Simulation summary

transition-state theory on optB88-vdW//r²SCAN+rVV10 (no better than guessing on published processes) gives the initial uptake of (cyclopentadienyl)tris(dimethylamido)hafnium after the inhibitor 2,2,6,6-tetramethyl-3,5-heptanedione (enol) (100 Pa; a full layer wherever it stays) on pair of bare Ru(0001) and, as its reference, amorphous HfO₂ with 6.7 OH/nm² (gas-phase precursor at a pressure of 10 Pa) (remark: r2SCAN+rVV10 missed its lab check on sticking probabilities; first steps on ideal surfaces, not a film's selectivity; one patch of a glass that a learned potential made; this approach missed its lab check on selectivity; uptake on Ru(0001) is rough) a log10(R_Ru(0001)/R_HfO₂) for uptake at 150 °C of 26.3 and a log10(R_Ru(0001)/R_HfO₂) for uptake at 250 °C of 21.3.